Simulation summary

## BiIrS in P213, temperature: 600, bands: hse06, carriers: holes, doping: 19
perturbation theory (r2SCAN) results
ion-clamped dielectric constant passed to AMSET: 19.2

## monoclinic Cd₂Ge₂As₃P in C2, no. 5
perturbation theory (r2SCAN) results
ion-clamped dielectric constant passed to AMSET: 13.2

## tetragonal Ag₂MgGeS₄ in I-42m, no. 121, temperature: 900, bands: hse06, carriers: holes, doping: 19
perturbation theory (r2SCAN) results
ion-clamped dielectric constant passed to AMSET: 5.8

## triclinic LiMoO₂ in P-1, no. 2
perturbation theory (r2SCAN) results
ion-clamped dielectric constant passed to AMSET: 9.2

## hexagonal BaAgSb in P6₃/mmc, no. 194, temperature: 900, bands: hse06, carriers: holes, doping: 19
perturbation theory (r2SCAN) results
ion-clamped dielectric constant passed to AMSET: 12.5

## trigonal In₄Ga₃N₇ in P3₁, no. 144, temperature: 600, bands: hse06, carriers: holes, doping: 19
perturbation theory (r2SCAN) results
ion-clamped dielectric constant passed to AMSET: 7.4

## SrGa2P2 in P2/m, temperature: 900, bands: hse06, carriers: holes, doping: 19
perturbation theory (r2SCAN) results
ion-clamped dielectric constant passed to AMSET: 10.3

## orthorhombic Mg₃BiSb₅ in I2₁2₁2₁, no. 24
perturbation theory (r2SCAN) results
ion-clamped dielectric constant passed to AMSET: 14.8